With rigid-ion Morse (force field), we obtain for Ba2ZrTiO6 (space group P4/mmm) (-0.5% uniaxial strain along [001]) a strain-induced change in total energy of 0.275 meV per atom and a uniaxial stress σ (positive in tension) of -1.281 GPa.
With GFN1-xTB (tight binding), we obtain for a sheet of WMoSe4 (+2.25% uniaxial strain in its plane, at right angles to a shortest lattice vector) a strain-induced change in total energy of 4.241 meV per atom and a uniaxial stress (tension positive) of 1.847 N/m.
Calculations on a sheet of NbPtS4 (ε_biax = +2.4% in plane) with vdW-DF-C09 yield a strain-induced change in total energy of 8.738 meV per atom and an avg. in-plane σ2D (tension > 0) of 1.752 N/m.
With GFN1-xTB (tight binding), we obtain for Al2PAs (space group P3m1) (+3.6% (0001) biaxial strain, out-of-plane dimension fixed) a strain-induced change in total energy of 26.07 meV per atom and a mean in-plane normal stress in the tension-positive convention of 4.905 GPa.
Calculations on Co2AlSi2 (space group P-3m1) (+3.38% shear strain between [11-20] and [0001]) with MACE-MPA-0 (machine-learned potential) yield a strain-induced change in total energy of 3.193 meV per atom and a tangential stress of 2.443 GPa.
With DFT (PBEsol), we obtain for Ga4AlP2As3 (space group R3m) (-2.25% equibiaxial strain in (0001)) a strain-induced change in total energy of 12.86 meV per atom and a mean in-plane normal stress in the tension-positive convention of -4.149 GPa.
With WC, we obtain for wurtzite CuI (space group P6_3mc) (uniaxial [0001] strain of +1.6%) a strain-induced change in total energy of 1.340 meV per atom and a uniaxial stress σ (positive in tension) of 1.029 GPa.
Calculations on SrFe2ZrO6 (space group Imm2) (+0.5% equibiaxial strain in (001)) with rigid-ion Morse (force field) yield a strain-induced change in total energy of 0.460 meV per atom and a mean in-plane normal stress in the tension-positive convention of 1.278 GPa.
Calculations on Ti2NBr (space group Pmm2) (+0.75% equibiaxial strain in (001)) with MACE-MPA-0 (machine-learned potential) yield a strain-induced change in total energy of 0.938 meV per atom and a mean in-plane normal stress in the tension-positive convention of 1.369 GPa.
Calculations on Co11Pd3 (space group P3m1) (+2.4% equibiaxial strain in (0001)) with EAM (force field) yield a strain-induced change in total energy of 12.21 meV per atom and a mean in-plane normal stress in the tension-positive convention of 6.468 GPa.
With r2SCAN+D3(BJ)-ATM, we obtain for Al4B4N4As3P (space group P-6m2) (+4.5% equibiaxial strain in (0001)) a strain-induced change in total energy of 98.09 meV per atom and a mean in-plane normal stress in the tension-positive convention of 20.18 GPa.
Calculations on Ba2BiTaO6 (space group R-3) (-3% biaxial strain in the (0001) plane) with DFT (PBE) (remark: doubtful) yield a strain-induced change in total energy of 19.73 meV per atom.
With PET-MAD-S 1.6 (machine-learned potential), we obtain for NbMo3N4 (space group C2/m) (+1% (010) biaxial strain, out-of-plane dimension fixed) a strain-induced change in total energy of 4.483 meV per atom and a mean in-plane normal stress in the tension-positive convention of 6.904 GPa.
With DFT-LDA, we obtain for MnNiP2S6 (space group C2) (-3.6% biaxial strain in the (001) plane, other dimensions held) (remark: doubtful) a strain-induced change in total energy of 14.64 meV per atom and a mean in-plane normal stress in the tension-positive convention of -6.816 GPa.
Calculations on CoNiO2 (space group R-3m) (+1.2% equibiaxial strain in (11-20)) with SevenNet-l3i5 (machine-learned potential) (remark: doubtful: it relaxed to a cell whose proportions differ from the given one's by over 8%) yield a strain-induced change in total energy of 1.937 meV per atom and a mean in-plane normal stress in the tension-positive convention of 2.612 GPa.
With DFT-LDA, we obtain for Ni2In-type FeNiGe (+1.6% equibiaxial strain in (11-20)) (remark: doubtful) a strain-induced change in total energy of 4.706 meV per atom and a mean in-plane normal stress in the tension-positive convention of 3.977 GPa.
With PET-OMAD-S (machine-learned potential), we obtain for Ru5Rh (space group Pmm2) (uniaxial [100] strain of +3%) a strain-induced change in total energy of 16.36 meV per atom and a uniaxial stress σ (positive in tension) of 12.73 GPa.
With MACE-MPA-0 (machine-learned potential), we obtain for ZnCd3Te4 (space group P-43m) (uniaxial [110] strain of -1.2%) a strain-induced change in total energy of 0.595 meV per atom and a uniaxial stress σ (positive in tension) of -0.455 GPa.
With vdW-DF, we obtain for Sn2Si3Ge5 (space group I-4m2) (+2.4% (001) biaxial strain, out-of-plane dimension fixed) (remark: doubtful) a strain-induced change in total energy of 10.64 meV per atom.
Calculations on CoAl4 (space group I4/m) (uniaxial [001] strain of -0.8%) with EAM (force field) yield a strain-induced change in total energy of 0.273 meV per atom and a uniaxial stress σ (positive in tension) of -0.698 GPa.
Calculations on Al4SbAs3 (space group P-43m) (+1.5% (001) biaxial strain, out-of-plane dimension fixed) with DFT (PBE) yield a strain-induced change in total energy of 4.683 meV per atom and a mean in-plane normal stress in the tension-positive convention of 1.968 GPa.
Calculations on Sr2TiSnO6 (space group I4/m) (+2.4% biaxial strain in the (001) plane, other dimensions held) with rigid-ion Morse (force field) (remark: doubtful) yield a strain-induced change in total energy of 15.75 meV per atom and a mean in-plane normal stress in the tension-positive convention of 7.712 GPa.
With EDIP (force field), we obtain for wurtzite SiC (uniaxial [1-100] strain of +1.2%) a strain-induced change in total energy of 1.739 meV per atom and a uniaxial stress σ (positive in tension) of 4.506 GPa.
Calculations on Y2O3 (space group R-3c) (-2.4% (11-20) biaxial strain, out-of-plane dimension fixed) with WC yield a strain-induced change in total energy of 16.90 meV per atom and a mean in-plane normal stress in the tension-positive convention of -8.233 GPa.
Calculations on TiIn3O6 (space group R3) (uniaxial strain ∥ [11-20]: +3.6%, transverse dimensions constant) with SevenNet-l3i5 (machine-learned potential) yield a strain-induced change in total energy of 10.87 meV per atom and a uniaxial stress σ (positive in tension) of 7.289 GPa.
With GFN1-xTB (tight binding), we obtain for Ga5AlP6 (space group Cm) (uniaxial [010] strain of -3%) a strain-induced change in total energy of 6.863 meV per atom and a uniaxial stress σ (positive in tension) of -3.369 GPa.
Calculations on NaLiCu2Se2 (space group Immm) (+2% biaxial strain in the (001) plane) with DFT (PBEsol) yield a strain-induced change in total energy of 1.881 meV per atom and a mean in-plane normal stress in the tension-positive convention of 0.593 GPa.
With r2SCAN meta-GGA, we obtain for TaNb4N5 (space group Cm) (uniaxial strain ∥ [001]: -3%, transverse dimensions constant) (remark: doubtful) a strain-induced change in total energy of 24.06 meV per atom.
Calculations on SiO2 (space group P6222) (-2% biaxial strain in the (0001) plane) with DFT (PBEsol) yield a strain-induced change in total energy of 4.946 meV per atom and a mean in-plane normal stress in the tension-positive convention of -2.790 GPa.
Calculations on SrAl2HfO6 (space group Imm2) (+3% (100) biaxial strain, out-of-plane dimension fixed) with PET-OMat-S (machine-learned potential) yield a strain-induced change in total energy of 23.65 meV per atom and a mean in-plane normal stress in the tension-positive convention of 10.93 GPa.
Calculations on a sheet of WS2 (εxx = +1%, other strain components zero, x ∥ shortest lattice vector) with r2SCAN meta-GGA yield a strain-induced change in total energy of 1.273 meV per atom and a uniaxial stress (tension positive) of 1.509 N/m.
With MACE-MPA-0 (machine-learned potential), we obtain for hexagonal CuSe (+1.5% equibiaxial strain in (0001)) a strain-induced change in total energy of 4.432 meV per atom and a mean in-plane normal stress in the tension-positive convention of 2.240 GPa.